Calculated properties

[PBEsol on HSE06 geometries] 4H-silicon carbide, Ga at the Si position complexed with a C antisite on the Si site (GaSi–CSi), 4H polytype, charge 0, spin 1/2, on the hexagonal site of Si and the quasi-cubic site of Si, about Cs symmetry: summed spin population Σρ(C) = 0.89 electrons, summed spin population Σρ(Ga) = 0.04 electrons, summed spin population Σρ(Si) = 0.07 electrons